Co₃In₂O₂ (space group #166)
functional: DFT (PBEsol)
mean density of states in a window of roughly ±0.2 eV centred on EF: 0.820 states/eV per atom
spin polarisation near the Fermi level: -41.58 %
highest spin moment of any atom: 0.180 μ_B

CGeSi₂ (space group #156), (101̄0)-plane biaxial strain: -2%
functional: GFN1-xTB (tight binding)
V/N: 16.2 Å³/atom